Calculated properties

optB88-vdW gives Fe8Co4NiPd3 [Pmm2, no. 25] (remark: doubtful: it includes the strain energy of another functional's geometry) an enthalpy of mixing ΔH_mix from the Pmma end members Fe2CoNi and Fe2CoPd of 49.42 meV atom⁻¹.
PET-OMat-S (machine-learned potential) predicts that Fe8Co4Ni3Pd [Pmm2, no. 25] (remark: doubtful: the cell and its end members may not have kept one structure) has an enthalpy of mixing ΔH_mix from the Pmma end members Fe2CoNi and Fe2CoPd of 16.06 meV atom⁻¹.